Computed values

Crystal	Space group	System	Theory	Heat of solution of La on Hf's site [eV]	Heat of solution of La on Hf's site at saturation [eV]	Change of volume by one atom of La on Hf's site [Å³]
hcp Hf	P63/mmc	dilute La solute	DFT-r2SCAN	1.18	1.18	9.5